alpha-Ti (space group P63/mmc), (11-20) slab, 10.3 Å film
functional: GGA-PBE
surface energy: 1.89 J/m²
measured: Ti (P63/mmc): mean surface energy 1.7 J/m²

Mg2Ba (space group P63/mmc), (10-10) slab, 5.6 Å film
functional: AM05
remark: doubtful: it includes the strain energy of another functional's geometry
surface energy: 0.67 J/m²